| Crystal | Space group | Case | Theory | Remark | Result | expt. |
|---|---|---|---|---|---|---|
| MgZr3Ni8(01-12) slab | R3m | without spin polarization | r2SCAN | - | surface energy σ 2.1 J/m^2 | - |
| YO | Fm-3m | - | r2SCAN+rVV10 | - | volume 14 Å³/atom | - |
| Y8MnSc18N27(021) slab | C2/m | - | r2SCAN | - | surface energy σ 2.0 J/m^2 | - |
| Be2Si2AsP3 | C2 | C interstitial defect | r2SCAN, against HSE06's band edges | - | donor ionization energy 0.83 eV; acceptor level above the VBM 1.53 eV; depth of the deepest CTL from the closest band edge 0.83 eV | - |
| Hf3Rh4Si4(114) slab | Immm | - | r2SCAN | - | surface energy σ 2.2 J/m^2 | - |
| wolframite-type MgWO4 | - | - | an optimally tuned hybrid with spin-orbit coupling | - | calculated E_gap 5.5 eV | band gap 4.06 eV (wolframite, direct, optical absorption) |
| K2Mg2Si2O7 | P-31m | neutral Si vacancy | r2SCAN | - | total magnetic moment change ΔM upon vacancy formation 0.00 Bohr magnetons | - |
| trirutile Ta2VO6 | - | - | PBEsol | - | magnetic moment 0.0 μ_B/atom | - |
| Dy3NSe3(100) slab | Pnma | - | r2SCAN+D4 | 4f levels left out | ionization potential 5.3 eV | - |
| Cu2ZrSe3 | C2/m | - | r2SCAN+rVV10 | - | K0 57 GPa | - |
| Zr3Nb2Ga3(10-12) slab | P63/mcm | - | r2SCAN | - | vacuum work function 4.1 eV | - |
| Co2ZnSi | P4/mmm | - | PBEsol | - | volume 11 Å³/atom | - |
| Gd2NBr2 | P-3m1 | - | HSE06 | - | calculated E_gap 0.0 eV | - |
| SrRh4As12(100) slab | Im-3 | - | r2SCAN | on the SrAs4 side of (100), next to As and Sr | energy barrier for CO2 dissociation from the molecularly adsorbed state (r²SCAN) 1.65 eV; r2SCAN activation energy for CO2 dissociation from the gas phase 1.234 eV; TS energy for CO2 bond scission calculated with the r2SCAN meta-GGA 1.23 eV | - |
| Co3Si(20-21) slab | P63/mmc | - | r2SCAN | - | vacuum work function 4.6 eV | - |
| Ca16TiSi7O32 | P1 | - | r2SCAN | - | magnetic moment 0.0 μ_B/atom | - |
| GaTi4N3 | P63/mmc | - | PBEsol | - | volume 11 Å³/atom | - |
| GaSb2Te | P4/mmm | - | r2SCAN+rVV10 | - | ΔHf 0.0 eV atom⁻¹ | - |
| Bi3NbO7 | C2221 | interstitial O | the study of a defect (r2SCAN, against HSE06's band edges) | - | ΔEf of the defect at midgap under optimal growth conditions for its formation -0.05 eV; interstitial formation energy at mid-gap (elemental reference) -1.15 eV | - |
| NaZn4As3 | R-3m | (10-14) surface | the study of adsorption in HSE06+D4 (starting from r2SCAN's structures) | at this coverage | energy change on hydrogen adsorption using the HSE06 hybrid functional with Grimme's D4 dispersion 0.86 eV | - |
| Li2Sn2S3 | C2/m | - | r2SCAN+rVV10 | - | modulus of elasticity in shear 21 GPa; Young's modulus of elasticity 51 GPa | - |
| LaHf2Ir2 | I4/mmm | - | r2SCAN | - | crystal density 13.04 g/cm3; signed distance to the hull of all other phases (positive above) -15 meV per atom; atomization energy per atom 7.08 eV atom⁻¹; density of states at the Fermi energy 0.84 per eV per atom | - |
| Sr2AlO3Br | P4/nmm | - | HSE06 | - | calculated E_gap 5.2 eV | - |
| Sc2HfN | Immm | - | r2SCAN+rVV10 | - | ΔHf -1.0 eV atom⁻¹ | - |
| AuO | C2/m | H interstitial defect | the study of a defect (r2SCAN+rVV10, against HSE06's band edges) | - | ΔEf of the defect at midgap under optimal growth conditions for its formation 1.60 eV | - |
| Sb3AsS6 | Cm | without spin polarization | r2SCAN+D4 | - | volume 24 Å³/atom | - |
| Ti4O5(130) slab | I4/m | - | PBEsol | - | vacuum work function 2.4 eV | - |
| CaNi2Al5 | Immm | (011) surface, no spin | r2SCAN | - | vacuum work function 3.6 eV | - |
| NaCu4Sb2 | R-3m | - | r2SCAN | - | volume 19 Å³/atom | - |
| Cd2Sn2Sb3P(001) slab | C2 | - | r2SCAN+rVV10 | - | surface energy σ 0.6 J/m^2 | - |
| Nb5Sb4(110) slab | I4/m | - | RPBE | - | E_ads(N) from RPBE -0.01 eV | - |
| MgPd(101) slab | P4/mmm | - | r2SCAN | - | vacuum work function 4.2 eV | - |